First-principles data

[r2SCAN meta-GGA] W-Mo compound WMo (space group Fd-3m, no. 227): DOS near EF (about ±0.2 eV) = 0.486 states/eV per atom, polycrystalline shear modulus in the Voigt-Reuss-Hill approximation = 144.1 GPa, Young's modulus (Voigt–Reuss–Hill average) = 372.1 GPa, elastic tensor component C11 = 526.5 GPa, elastic tensor component C12 = 181.4 GPa, elastic tensor component C44 = 127.8 GPa
[TM] Cs3MoO3Cl3 (space group R3): calculated VBM–CBM gap = 3.5 eV
[DFT (PBEsol)] strontium calcium indium arsenide SrCa2In2As4 (space group P1, no. 1), Cm order: density = 4.676 g/cm3, average nearest-neighbor distance = 2.725 angstrom
[SCAN] W3TaC2N2 (space group Cm, no. 8), -1.6% uniaxial strain along [001]: DOS near EF (about ±0.2 eV) = 0.194 states/eV per atom